Q: What does PBEsol give for the silver impurity at a Σ13 (320)/[001] symmetric tilt grain boundary in face-centered cubic copper (1.45 at/nm² of solute) (remark: the same calculation in r2SCAN missed its lab check)?
A: The segregation energy from its most stable site in bulk Cu (negative if bound) (most stable site) is -0.65 eV.